With r²SCAN, we obtain for Al on Ga's site next to Al on Ga's site in InGaZnO4 (P2/m) (Ga and Zn ordered in rows, charge 0, atom: O with 2 Al at 1.83 Å and 1 Zn at 2.02 Å, 1.8 Å from the defect) a net Bader charge on O in the ground state of -1.56 e and an O Bader charge variation ΔQ with respect to the perfect lattice of -0.26 e.

With transition-state theory on rev-vdW-DF2//r2SCAN+rVV10, we obtain for H2 adsorbed on amorphous SiO2 with 4.1 OH per nm² plus the O-WF5* groups left by O-H* + WF6 → O-WF5* + HF (cell footprint 1.45 nm², gas pressure set to 10 Pa) (remark: not checked against measurements; one patch of a glass that a learned potential made; the reference surface relaxed to a lower form; the slab has a lower form) a log10(equilibrium coverage) of the molecularly adsorbed species at 250 °C, as a fraction of sites and with reactions neglected of -7.7.